DFT results

## alpha-cristobalite SiO2 (101) surface carrying 4.9 × 10¹⁴ single silanols/cm², band of the Hf-S stretch of SH bonded to Hf (mixed with the torsion of SH bonded to Hf; one mode per cell) at the reacting site after the step O-HfI3* + H2S → O-HfI2(SH)* + HI (earlier: HfI4 binds at O-H and loses I as HI), supercell cross-section 1.6 nm²
r²SCAN+rVV10 results
remark: the product may have lower forms; less sure, as it couples to atoms that were held
contribution of the assigned motion to the band: 65 %